DFT results

Formula, System, Theory, "Isotropic principal value of the elastic dipole (positive if it expands the crystal) (charge +1, Fermi level at the valence band top) [eV]"
zinc-blende gallium arsenide, "Co interstitial defect (Co_i), ground-state structure at each charge state q", r²SCAN, 3.0